Task: estimate the r²SCAN+D3(BJ) result for monoclinic Hf2ZrSTe3Se2 (Cm).
Answer: near-Fermi-level density of states (DOS, window half-width ≈ 0.4 eV) 0.159 states/eV per atom and excess enthalpy over a mechanical mixture of Cm Hf2ZrSSe5 and Cm Hf2ZrSTe5 6.229 meV per atom

Task: estimate the PBE result for CsVAs2Te7 (C2).
Answer: largest local spin magnetic moment μ_spin 1.760 Bohr magnetons

Q: What does PBE give for the (110) face of cubic GaN (4.8 Å film)?
A: The average nearest-neighbor distance ⟨dNN⟩ is 1.892 Å, the film thickness (nucleus to nucleus) is 3.314 Å and the smallest interatomic separation is 1.862 Å.

Task: estimate the PBE result for tetragonal TiNbO4 (I-4m2).
Answer: near-Fermi-level density of states (DOS, window half-width ≈ 0.2 eV) 0.559 states/eV per atom, DOS spin polarization near EF 61.87 % and largest local spin magnetic moment μ_spin 0.416 Bohr magnetons